We ran HSE on a selenium substitutional neighboring a tin substitutional in Si (charge +1, spin 1/2, about C3v symmetry, nucleus: Se with 3 Si at 2.51 Å and 1 Sn at 2.71 Å, part of the defect, 2.51 Å from the atom with the most spin) (remark: probably depends on the cell's size; the isotropic part lacks core polarization; in a test radical the isotropic part was over 25% off the all-electron value) and found that its isotropic ⁷⁷Se hyperfine coupling constant is 1662 MHz and its anisotropic ⁷⁷Se hyperfine coupling constant b (A∥ = a + 2b) is 7.68 MHz.